Computed values

r2SCAN meta-GGA run on Ir4InSn6 [I-42m] finished: V_zz(Ir) = -4.42 ×10²¹ V/m², EFG asymmetry parameter η at the Ir site = 0.92, absolute value of eQV_zz/h at the iridium nucleus = 87.3 MHz, position of the highest-frequency peak in the iridium NQR spectrum = 49.4 MHz
HSE06 + SOC run on HfGa2 [I41/amd] finished: Seebeck coefficient S_a of the undoped material at 300 K = 4 μV/K, intrinsic c-axis thermopower at 900 K = 1 μV/K
r2SCAN+U run on NiIrSbO6 [P42nm] finished: EFG asymmetry parameter η at the Ni site = 0.14, V_zz(Ir) = 25.1 ×10²¹ V/m², EFG asymmetry parameter η at the Ir site = 0.13
r2SCAN + SOC run on VNi4Ge [C2/m] finished: orbital moment μ_L of V with magnetisation parallel to [3 0 −2] = 0.007 Bohr magnetons, orbital moment of V with magnetisation in the [0.77 0 1] direction = 0.000 Bohr magnetons
r2SCAN+rVV10 shifted to the HSE06 gap run on Cs2Tl2TeSe2 [C2/m] finished: direct optical absorption coefficient α at λ = 589 nm = 27 per μm
r2SCAN+rVV10 run on interface between Cr(110) and Ti-terminated 312 MAX-type Ti3SiC2(0001) (remark: this method failed its lab check) finished: contact angle = 61 °
r2SCAN with HSE06 band edges run on brannerite-type zinc metavanadate [C2/m], hydrogen interstitial, growth conditions giving the lowest defect formation energy finished: defect formation energy at mid-gap = -0.13 eV
r2SCAN meta-GGA run on Pr3Os4Ge13 [Pm-3n] finished: V_zz(Os) = 6.02 ×10²¹ V/m², EFG asymmetry parameter η at the Os site = 0.00, absolute value of eQV_zz/h at the osmium nucleus = 125 MHz, position of the highest-frequency peak in the osmium NQR spectrum = 62.6 MHz
r2SCAN+rVV10 and r2SCAN run on InGeS3 [P-31m] finished: hole effective mass including the polaron correction = 1.9 m_e
r2SCAN meta-GGA run on Rb3BiF7 [Cm] finished: electron density-of-states effective mass = 10 m_e, N_C (300 K) = 7.9e+20 cm⁻³, hole mass = 18 m_e, m_h* (DOS) = 14 m_e, effective density of states in the valence band at 300 K = 1.4e+21 cm⁻³, separation of the two highest valence bands in the VBM spin channel = 1.48 eV
r2SCAN meta-GGA run on Ca5Ir [Pnma], Ir-193 Moessbauer spectrometry finished: Ir Mössbauer ΔE_Q = 0.91 mm/s, V_zz(Ir) = 5.85 ×10²¹ V/m², EFG asymmetry parameter η at the Ir site = 0.17
r2SCAN meta-GGA run on Hf3Zr3FeAl2 [P-62m] finished: avg. spin mag. moment per Fe (own + induced) = 0.76 Bohr magnetons
r2SCAN meta-GGA run on Y3Ir2Pd [Cmmm], Ir-193 Moessbauer spectrometry finished: Ir Mössbauer ΔE_Q = -1.04 mm/s, V_zz(Ir) = -6.64 ×10²¹ V/m², EFG asymmetry parameter η at the Ir site = 0.28
r2SCAN meta-GGA run on Ca8In2Sn [C2/m], Sn-119 Moessbauer spectrometry finished: Sn Mössbauer ΔE_Q = 0.71 mm/s, V_zz(Sn) = -8.07 ×10²¹ V/m², EFG asymmetry parameter η at the Sn site = 0.60
HSE06 + SOC run on InSbTe2 [R3m], electron carriers finished: thermopower at 900 K for a doping level of 1e+18 cm⁻³ = 2 μV/K, thermopower at 900 K for a doping level of 1e+19 cm⁻³ = -8 μV/K
r2SCAN meta-GGA run on Y2AuGe [Amm2] finished: V_zz(Au) = -10.6 ×10²¹ V/m², EFG asymmetry parameter η at the Au site = 0.51, absolute value of eQV_zz/h at the gold nucleus = 141 MHz, position of the highest-frequency peak in the gold NQR spectrum = 73.3 MHz
r2SCAN + SOC run on Hf3Zr3MnTe2 [P-62m] finished: orbital contribution to the Hf magnetic moment with spins oriented along the c axis = -0.033 Bohr magnetons, orbital contribution to the Zr magnetic moment with spins oriented along the c axis = 0.008 Bohr magnetons, orbital contribution to the Mn magnetic moment with spins oriented along the c axis = -0.019 Bohr magnetons, orbital magnetic moment of hafnium with spins along the a axis = -0.016 Bohr magnetons, orbital magnetic moment of manganese with spins along the a axis = -0.035 Bohr magnetons
r2SCAN meta-GGA run on FeNi2Au [I4/mmm], Au-197 Moessbauer spectrometry finished: Au Mössbauer ΔE_Q = -0.41 mm/s, V_zz(Au) = -3.82 ×10²¹ V/m², EFG asymmetry parameter η at the Au site = 0.00
HSE06 + SOC run on Sc2GeS4 [Pnma] finished: intrinsic Seebeck coefficient along the b axis at 900 K = 55 μV/K
r2SCAN+U run on Y5Co2O12 [P1] finished: distance to the convex hull = 22 meV/atom
r2SCAN meta-GGA run on Cu2BeSnSe4 [I-4] finished: hole effective mass including the polaron correction = 0.87 m_e
r2SCAN meta-GGA run on HgMnGa4S8 [P-4] finished: V_zz(Hg) = 6.31 ×10²¹ V/m², EFG asymmetry parameter η at the Hg site = 0.00, absolute value of eQV_zz/h at the mercury nucleus = 59.1 MHz, position of the highest-frequency peak in the mercury NQR spectrum = 29.5 MHz
r2SCAN + SOC run on Ge2As2Te5 [P-3m1], electron carriers (remark: The undoped crystal's own electrons and holes change the coefficient by 10 μV/K or more up to 10¹⁸ per cm³ at 300 K, up to 10¹⁹ at 600 K and up to 10²⁰ at 900 K, and the second set's often at heavier doping and lower temperature too. Those values, of which some even have their sign reversed, hang on the gap, and on giving electrons and holes the same relaxation time. r2SCAN usually makes a gap too narrow. HSE06 gives these bands a gap of 0.37 eV) finished: thermopower at 900 K for a doping level of 1e+18 cm⁻³ = -17 μV/K, thermopower at 900 K for a doping level of 1e+19 cm⁻³ = -45 μV/K
r2SCAN meta-GGA run on Cu2HgSiSe2S2 [Fmm2] finished: Cu RMS displacement per axis at 298 K = 0.134 angstrom, Hg RMS displacement per axis at 298 K = 0.151 angstrom, Si RMS displacement per axis at 298 K = 0.089 angstrom, Se RMS displacement per axis at 298 K = 0.101 angstrom, S RMS displacement per axis at 298 K = 0.101 angstrom